Simulation summary

When Ge on La's site in hexagonal La2O3 [P-3m1] (in its lowest form at each charge) is calculated with DD-r²SCAN (remark: not checked against measurements), the relaxation volume (charge state +1, electron reservoir at the VBM) is -0.5 Å3, the relaxation volume (charge state +1, electron reservoir at the CBM) is 0.0 Å3, the slope of defect formation energy vs. (001) biaxial tensile strain, charge state +1, Fermi level at VBM is 233 meV/% and the strain derivative of the defect formation energy under uniaxial tension along [100], charge state +1, Fermi level at the VBM is 45 meV/%.
When Mo1 Ni3 [Pmmn, no. 59] (r2SCAN-optimized geometry with lattice parameters a < c < b) is calculated with r²SCAN+SOC, the average carrier speed at the Fermi level is 3.16 ×10⁵ m/s.
When a Ga atom (bonded to 4 O; 2.48 Å from the defect) at interstitial H (charge +1; as a hydroxyl; nearest metals Ga at 2.5 Å, Zn at 2.5 Å, Zn at 2.9 Å, In at 3.1 Å and In at 3.4 Å) in InGaZnO4 in a low-density amorphous state at 5.24 g/cm³ is calculated with DFT-r2SCAN (remark: not checked against measurements; a learned potential made the glass; without the cell's charged background, about 0.2 eV higher per unit of positive charge; with the core hole its sign may differ), the initial-state Ga 1s binding energy relative to the average for gallium in the defect-free film is -0.27 eV and the Ga 1s binding energy shift in the initial-state approximation, relative to the same atom without the defect is 0.29 eV.
We ran DFT-r2SCAN on an ordered alloy with Ge substituting for 1 of 32 Si atoms in silicon [Fd-3m, no. 227] (Si31Ge (I-43m), uncharged cell, pure shear stress on (111) along [11-2], other stresses zero) and found that its volume strain εV under 1.4% applied shear strain is 0.0 %, its volume strain εV under 3.5% applied shear strain is 0.0 %, its volume strain εV under 7% applied shear strain is -0.1 %, its volume strain εV under 10.5% applied shear strain is -0.3 %, its volume strain εV under 14% applied shear strain is -0.6 % and its volume strain εV under 17.5% applied shear strain is -0.9 %.
When the reaction O-H* + Ru(PhEt)(Et-chd) → O-Ru(Et-chd)(PhEt·H)* (Ru(PhEt)(Et-chd) = (1-ethyl-1,4-cyclohexadiene)(ethylbenzene)ruthenium) on hydroxylated m-ZrO2(-111) with 4.5 bridging OH/nm² (surface cell area 1.33 nm²) is calculated with r²SCAN+rVV10, the Bader partial charge on the reacting O atom in the transition-state structure is -1.25 e, the Bader partial charge on the reacting H atom in the transition-state structure is 0.36 e, the Bader partial charge on the reacting Ru atom in the transition-state structure is 0.85 e and the Bader partial charge on the reacting C atom in the transition-state structure is -0.24 e.
We ran r²SCAN+rVV10 on the band of the O-H stretch of hydrogen-bonded OH bonded to two Al and Mo (the higher in wavenumber of 2 such; one mode per cell) at the reacting site after the step O-H* + MoOCl4 → O-MoOCl3* + HCl on (0001)-oriented α-Al2O3 with a hydroxylated surface (15.3 bridging OH sites/nm²) (1.4 nm² surface cell) (remark: not checked against measurements; the product may have lower forms) and found that its out-of-plane IR intensity per cell is 3.5 km/mol.
We ran ωB97X-D3(BJ) on gaseous Ir(PMe3)⁺ (triplet, cation of: (trimethylphosphine)iridium) and found that its net atomic charge of iridium in the Hirshfeld scheme is 0.38 e, its Hirshfeld charge on the trimethylphosphine ligand is 0.62 e, its net Hirshfeld spin population at the Ir site is 1.95 and its Hirshfeld-integrated spin density ρs on the PMe3 group is 0.05.
When the etch step (*O)SiF3 + CF2(g) → SiF3-CF2-*O (CF2 inserting into the Si-O back bond; once the site has reacted with 2 HF) on amorphous SiO2 with 4.1 OH per nm² (at a site where one Si atom starts bonded to F at 1.56, F at 1.57, F at 1.57, O at 1.60 Å, 1.45 nm² cell) is calculated with rev-vdW-DF2//r²SCAN+rVV10 (remark: r2SCAN+rVV10 missed its lab check on barriers; one patch of a glass that a learned potential made; one site of one small amorphous model; the surface is metastable, as it has a lower form), the activation barrier relative to the adsorbed state is 0.63 eV, the saddle-point energy relative to the separated reactants is 0.26 eV and the Eb,rev is 1.12 eV.
When the reaction [C2H3O2]* + Mo(CO)6 → [C2H3O2]Mo(CO)5* + CO at a full inhibitor layer of acetic acid (bound by AcOH → C2H3O2* + ½ H2; 7.4 per nm²), less one molecule per cell, on clean tungsten (110) surface (surface cell area 1.48 nm²) is calculated with r²SCAN+rVV10 (remark: not checked against measurements), the energy change of reaction from isolated reactants to adsorbed products is 0.76 eV and the overall reaction energy, separated reactants to separated products is 0.91 eV.
We ran rev-vdW-DF2 on an ordered monolayer of the carboxylic acid C19H38O2 (R-COOH → RCOO* + ½ H2, R = octadecyl) on bare Ir(111) substrate (molecules packed at 5.24 per nm², 1 to a cell) (remark: this kind of calculation missed its lab check; such tilts were far too large) and found that its tail tilt angle θ from the surface normal is 17 degrees.
When an In atom (bonded to 5 O at 2.09 to 2.22 Å) in amorphous InGaZnO_x (In/Ga/Zn molar ratio 4/1/1) (quenched structure 2, no defects) is calculated with HSE06 on r²SCAN geometries (remark: such values missed their lab check, which had only other elements; a learned potential made the glass), the C_Q(¹¹⁵In) is 296 MHz.
When a slab model of the monoclinic HfO2 (011) surface (P21/c, free-standing, 8 cation layers) (biaxial strain ε = +1.5%, bare surfaces) is calculated with HSE06 on r²SCAN+rVV10 geometries (remark: not checked against measurements), the surface energy γ (mean of both faces, relative to the equally strained crystal) is 1.54 J/m^2, the energy relative to the unstrained bulk monoclinic (P21/c) phase is 470.8 meV per cation, the total energy of the uncleaved crystal at matching strain relative to that of undeformed monoclinic bulk (space group P21/c) is 9.4 meV per cation and the size of the vacuum-level shift from one face to the other is 0.00 eV.
When I4/mmm Pt2Si(112) with one adsorbed H atom per cell (137 Å² surface supercell) is calculated with PBEsol+SOC + Boltzmann transport (remark: the same calculation in r2SCAN missed its lab check on pure metals), the non-specularity 1 − p of electron scattering (0 if specular) is 0.872, the Δρ·d per surface, thick-film limit, averaged over current directions is 27.15 μΩ cm nm, the excess resistivity × film thickness per surface, thick-film limit, for current flow along [11-1] is 23.84 μΩ cm nm, the excess resistivity × film thickness per surface, thick-film limit, for current flow along [1-10] is 30.49 μΩ cm nm, the diffuse surface scattering cross section per defect is 8.0 Å² and the excess ρ·t over the clean surface for a normalized defect density of 1 nm⁻² is 2.50 μΩ cm nm.
We ran harmonic transition-state theory on r²SCAN+rVV10//rev-vdW-DF2 on the reaction CH3NC* + O* → CH2NC* + OH* on Ru(0001) (remark: the same calculation in rev-vdW-DF2 missed its lab check on barriers) and found that its log10 k_fwd (s⁻¹ per site, unit coverages) at 200 °C is -1.4, its log10 k_fwd (s⁻¹ per site, unit coverages) at 300 °C is 1.0, its log10 k_fwd (s⁻¹ per site, unit coverages) at 400 °C is 2.6 and its 300 °C reverse rate constant per site at unit coverages, log10(k/s⁻¹) is 7.6.
We ran ωB97M-V/SMD//B3LYP-D4 with no outer waters on the aqueous conversion of [BiCl2(H2O)6]⁺ (dodecahedral, singlet) to [BiCl2(H2O)4]⁺ (pentagonal pyramidal, singlet) (balanced with H2O(l)) (remark: not checked against measurements) and found that its ΔG°(25 °C) is -5.1 kJ mol⁻¹.
We ran DFT-r2SCAN on Ti substituting for Cu at the (211) twin boundary in θ-CuAl2 (1.36 solute atoms/nm²) (remark: not checked against measurements; may include another fault beside the boundary; a lower, rearranged form isn't counted) and found that its segregation energy from the same sort of site in bulk CuAl2 (negative if bound) at the most stable site is -0.73 eV.
When an I atom (bonded to Sb; one of 3 alike) of gaseous antimony triiodide (SbI3) (one molecule in free space) is calculated with r²SCAN on r²SCAN+rVV10 geometries, the ground-state partial charge on I from Bader analysis is -0.32 e and the Bader charge on I in the core-hole state, including the charge of the hole is 0.21 e.
When Ge2 In1 La2 [P4/mbm, no. 127] (structure optimized with r2SCAN) is calculated with LAK, the Sharvin conductance per unit area through the (001) plane is 0.405 ×10¹⁵ S/m², the Sharvin conductance per unit area through the (100) plane is 0.256 ×10¹⁵ S/m², the Sharvin conductance per unit area through the (110) plane is 0.243 ×10¹⁵ S/m², the Sharvin conductance per unit area through the (101) plane is 0.386 ×10¹⁵ S/m² and the Sharvin conductance per unit area through the (111) plane is 0.366 ×10¹⁵ S/m².
We ran transition-state theory on optB88-vdW//r²SCAN+rVV10 on the reaction Hf(NMe2)4 → Hf(NMe2)3* + NMe2* (Hf(NMe2)4 = tetrakis(dimethylamido)hafnium) at a full inhibitor layer of acetic acid (bound by AcOH → C2H3O2* + ½ H2; 6.8 per nm²), less one molecule per cell, on clean cobalt (0001) surface (1.47 nm² supercell, gas pressure 10 Pa) (remark: not checked against measurements; from a constrained structure, not a true saddle; the product can fall back, so it assumes a further step that takes 1 s; the top may be a constrained point on the way into the layer; with estimated vibrations) and found that its common logarithm of the net per-site reaction rate in s⁻¹ at 150 °C, competition from other reactions ignored is -7.0, its common logarithm of the net per-site reaction rate in s⁻¹ at 250 °C, competition from other reactions ignored is -9.2 and its common logarithm of the net per-site reaction rate in s⁻¹ at 350 °C, competition from other reactions ignored is -10.7.
We ran rev-vdW-DF2//r²SCAN+rVV10 on the reaction Mo(cht)(CO)2* + H2 → MoH(CO)2(cht·H)* on amorphous Si3N4 with 4.3 NH2 and 4.3 NH per nm², carrying the product of Mo(cht)(CO)3 → Mo(cht)(CO)2* + CO (1.16 nm² cell) (remark: not checked against measurements; its edge-sharing tetrahedra may be unusually reactive; one patch of a glass that a learned potential made; the slab has a lower form) and found that its energy change of reaction from isolated reactants to adsorbed products is 0.45 eV.
When gaseous MgH(iPr) (name: hydrido(isopropyl)magnesium) is calculated with binary-encounter-Bethe (BEB) theory on Hartree-Fock orbitals with an ωB97M-V threshold (remark: not checked against measurements), the Maxwellian EII rate coefficient at kT_e = 2 eV is 6e-16 m³/s, the Maxwellian EII rate coefficient at kT_e = 3 eV is 3.9e-15 m³/s, the Maxwellian EII rate coefficient at kT_e = 5 eV is 2.1e-14 m³/s and the Maxwellian EII rate coefficient at kT_e = 10 eV is 9.7e-14 m³/s.
When gaseous WH2Cl3 (name: trichlorodihydridotungsten) is calculated with ωB97X-D3(BJ) (remark: a structure keeps a stray imaginary mode), the net atomic charge of tungsten in the Hirshfeld scheme is 0.43 e, the Hirshfeld (stockholder) charge of each H atom is -0.05 e, the lowest Hirshfeld (stockholder) charge at any one chlorine centre is -0.13 e, the highest net charge on an individual chlorine atom from Hirshfeld population analysis is -0.08 e, the net Hirshfeld spin population at the W site is 0.80 and the unpaired spin population on each hydrogen from Hirshfeld analysis is 0.01.
When aqueous-phase scission of the aluminum–oxygen bond in Al(OH)F(H2O)-OAl(OH)2(H2O) (a molecular model for Al2O3) by H3PO4 (3 additional explicit water molecules, 1 M etchant, pathway in which the metal first binds the incoming group) is calculated with B3LYP-D4/C-PCM (remark: this method missed its lab check; the metal has fewer neighbors than in many solids, so may react far more easily than its film; the metal may hold too few waters; ωB97M-V's barriers on metals are below measured ones; forms with a further bridge, which can be much lower, were left out), the Gibbs energy change at 25 °C on going from the structure at the foot of the ωB97M-V barrier to the one at its top is 45.2 kJ mol⁻¹.
When a vacancy on the oxygen sublattice (V_O) in hafnon (hafnium silicate) (total magnetic moment 0 μB for q = -2 and 1 μB for q = -3) is calculated with HISS (remark: the spin is unsure), the ΔQ (-2/-3) is 1.86 amu^½ Å and the peak atomic displacement for the -2/-3 charge-state pair is 0.12 Å.
When wz-AlN:Ca,Ge with 12.5% Ca and 12.5% Ge as percentages of all cation sites (zero external stress, random alloy modelled by one Al36Ca6Ge6N48 SQS, no domain walls) is calculated with DFT-HSE06 (remark: the same calculation in r2SCAN+rVV10 missed its lab check), the d33 is 6.0 pm/V, the d31 is -2.5 pm/V, the d15 is -3.7 pm/V and the substrate-clamped piezoelectric response d33,f along c is 4.28 pm/V.
We ran r²SCAN+rVV10//rev-vdW-DF2 on SiHF3 on the Ni/Si-terminated NiSi(010) surface (b < a < c setting) (remark: the same calculation in rev-vdW-DF2 missed its lab check on binding energies; some starts fell apart, so it may be short-lived) and found that its G_ads (harmonic), 10 Pa, 200 °C is 0.58 eV, its G_ads (harmonic), 10 Pa, 300 °C is 0.82 eV and its G_ads (harmonic), 10 Pa, 400 °C is 1.05 eV.
We ran DD-RSH-CAM on Au on Ga's site in zinc-blende GaAs [F-43m] (remark: this charge state isn't settled) and found that its nearest-neighbour Au–As distance, charge state +1 is 2.46 Å and its displacement of Au from the lattice site in charge state +1 is 0.09 Å.
We ran r²SCAN+rVV10 on wz-GaN:Zn,Hf with 8.33% Zn and 8.33% Hf as percentages of all cation sites ((0001) film, -2% epitaxial strain, one Ga40Zn4Hf4N48 SQS supercell) and found that its effective coordination of Ga atoms is 4.0, its mean bond length at Ga sites is 1.930 Å, its effective coordination of Zn atoms is 4.0, its mean bond length at Zn sites is 2.009 Å, its effective coordination of Hf atoms is 4.0 and its mean bond length at Hf sites is 2.024 Å.
When the vacancy-hydrogen pair (V_Si–H_i) in 3C-silicon carbide (3C polytype, charge 0, spin 3/2, about C3v symmetry, nucleus: Si with 4 C at 1.85 to 1.89 Å, 1.85 Å from the atom with the most spin, mean of 6 alike) is calculated with DFT-HSE06 (remark: a state with opposed spins is lower; not HSE06's ground state; the isotropic part lacks core polarization), the ²⁹Si a_iso is 10.9 MHz and the anisotropic ²⁹Si hyperfine constant b (A∥ = a + 2b) is 0.19 MHz.
When OH⁻ formation from gaseous GaO(OH) by electron-induced ion-pair dissociation, leaving GaO⁺ is calculated with CCSD(T)//ωB97X-D3(BJ) (remark: not checked against measurements), the thermodynamic threshold energy at 0 K is 12.11 eV.
When an adlayer of cod on Rh(211) (1.78 nm² cell, cod: 1,5-cyclooctadiene) is calculated with rev-vdW-DF2, the work function for an areal density of 2.2 adsorbates per nm² is 3.63 eV, the layer-averaged Bader charge of the adsorbates at a surface density of 2.2 nm⁻² is -0.22 e, the work function for an areal density of 2.8 adsorbates per nm² is 3.85 eV and the layer-averaged Bader charge of the adsorbates at a surface density of 2.8 nm⁻² is -0.16 e.
When interstitial H in amorphous In2O3 (180-atom sample no. 3) is calculated with DFT-HSE06 (remark: a learned potential made the glass; the activation energy is too high, to judge by measurements), the Em (long-range, from the deepest site), q = +1 is 1.41 eV.